MACE-MPA-0 (machine-learned potential) run on cubic intermetallic Ta3Nb (space group Fm-3m) finished: volume = 18.3 Å³ per atom
PBE run on B2 LaHg, neutral Hg monovacancy, 32-atom host supercell finished: mean outward shift of the defect site's first shell of neighbours = -0.044 Å, largest shift of a host atom = 0.044 Å
RPBE run on orthorhombic potassium silver aluminum fluoride KAgAlF5 (space group Pmmm) finished: electron effective mass = 0.68 electron masses
r2SCAN+D3(BJ) run on monoclinic Hf3SSe5 (space group Cm), two-dimensional structure, thickness of 2 layers finished: calculated band gap = 0.96 eV
MACE-MPA-0 (machine-learned potential) run on monoclinic intermetallic Fe2Ni3 (space group C2/m) finished: volume = 11.3 Å³ per atom
PBE run on tetragonal Nb5CN4 (space group I4/m) finished: lowest optical phonon at the zone centre (negative if imaginary) = 93.39 cm⁻¹
r2SCAN+rVV10 run on W2S3Se (space group P-6m2), Cl substituting for Se, 25% Cl (remark: doubtful) finished: net spin moment of the cell = 0.188 μB, largest spin moment on one atom = 0.154 μB
r2SCAN+D3(BJ) run on γ-InSe (space group R3m), two-dimensional structure, thickness of 2 layers finished: ionization energy = 5.91 eV
r2SCAN run on monoclinic titanium zirconium niobium silicide Ti2ZrNbSi8 (space group Cm), Sb atom occupying a Si lattice site (site 3 of 6), substitution level 1/32 finished: density of states within about 0.4 eV of the Fermi level = 0.353 states/eV per atom
PBE run on tetragonal intermetallic Ag6InSn (space group P4/mmm), Al atom occupying a Sn lattice site, substitution level 1/4 (remark: doubtful) finished: density of states within about 0.4 eV of the Fermi level = 0.296 states/eV per atom
HSE06 run on monoclinic SnSSe (space group C2/m), two-dimensional structure, number of layers: 1 finished: calculated smallest direct gap = 1.849 eV
RPBE run on trigonal AlB2P3(11-20) surface (space group P3m1), 6.8-Å-thick slab finished: calculated band gap = 0.76 eV